First-principles data

We ran HSE06 ΔSCF on r2SCAN geometries on an O atom (neighbours Ga at 1.90 Å (which has 5 O), Ga at 2.01 Å (5 O), In at 2.10 Å (6 O), In at 2.33 Å (6 O)) in amorphous indium-gallium oxide (2:1 In:Ga) (defect-free, quenched sample 8) (remark: not checked against measurements; a learned potential made the glass) and found that its ΔEB(O 1s) with respect to the pristine-film O average is 0.40 eV.

We ran PBEsol on r2SCAN+rVV10 geometries on a substrate-free Hf0.5Zr0.5O2 film with a thickness of 6 cation layers, cut parallel to the (001) plane of the polar Pca21 crystal (polar axis c, Hf and Zr in alternate planes, 1×2 cell, with 2 × (OH⁻ added on the positive face and H⁺ added on the negative face), doped with 1 Ce for Hf per 53 Å² cell, dopants in the outermost cation layer at the polarization's negative face) (remark: not checked against measurements) and found that its dopant solution energy per Ce atom, fluorite CeO2 consumed and monoclinic HfO2 released is -0.451 eV per Ce.

When an O atom (in C5H12AlO; bonded to C and Al, and to 2 Ta of the surface) of reacted AlMe2(OiPr) (split into C5H12AlO (on Ta) and H (on Ta)) on bare Ta(110) (coverage 0.81 per nm²) is calculated with r2SCAN ΔSCF on r2SCAN+rVV10 geometries (remark: its lab check passed, but had no case like this; other products may be lower), the O 1s binding energy (referenced to the Fermi level, calibrated to one measured line) is 532.19 eV.

We ran r2SCAN+rVV10 on a surface Cu atom (bonded to 8 Cu, and to O of the adsorbate; 0.1 Å above the adsorbate-free surface's top heavy atom) beside intact adsorbed acetic acid on bare Cu(100) (coverage 0.99 per nm²) and found that its minimum Cu–Cu bond length is 2.53 Å, its length of the longest copper–copper bond is 2.57 Å and its substrate–adsorbate bond distance d(Cu–O) is 2.06 Å.

When an O atom (neighbours In at 2.04 Å (which has 5 O), In at 2.07 Å (5 O), In at 2.10 Å (5 O); 2.58 Å from the defect) at an O vacancy (charge +2; the missing O was bonded to 3 In and 1 Ga; nearest metals In at 2.4 Å, In at 2.5 Å, Ga at 2.7 Å, In at 2.7 Å and Ga at 3.2 Å) in amorphous indium-gallium oxide (1:1 In:Ga) is calculated with LAK ΔSCF on r2SCAN geometries (remark: not checked against measurements; a learned potential made the glass; the structure isn't a minimum in HSE06; without the cell's charged background, about 0.2 eV higher per unit of positive charge), the ΔEB(O 1s) with respect to the pristine-film O average is -0.16 eV.

When Be substituting for Si in 4H-carborundum [P63mc, No. 186] (4H polytype, charge 0, spin 1, on the hexagonal site of Si, about Cs symmetry, nucleus: Si with 4 C at 1.87 to 1.89 Å, 1.87 Å from the atom with the most spin, mean of 2 alike) is calculated with DD-PBE0 on HSE06 geometries, the net unpaired spin inside the atomic Voronoi polyhedron is 0.002 electrons.

When cleavage on the (100) plane of PdSi (palladium monosilicide) [Pnma, No. 62] (MnP-type structure, axes b < a < c, a corrugated cut whose sides interlock by 0.03 Å, with Pd outermost on both sides) is calculated with PBEsol on rescaled r2SCAN geometries (remark: not checked against measurements), the ideal work of separation to form two surfaces relaxed with (1×1) periodicity is 3.46 J/m².

When subsurface interstitial H under the Si-terminated C49-TiSi2(021) surface (axes a < c < b, the most weakly bound atom of an adsorbed layer of 9.8 H atoms/nm² (8 per cell), with the others left on the surface, most stable site 2.37 to 4.73 Å deep) is calculated with rev-vdW-DF2 (remark: the real surface would probably be partly covered by its own adatoms; metastable, as a structure with another adatom moved lies lower), the maximum host-atom displacement induced by all H atoms in the cell is 0.50 Å and the substrate deformation energy per supercell caused by all its H atoms is 1.13 eV.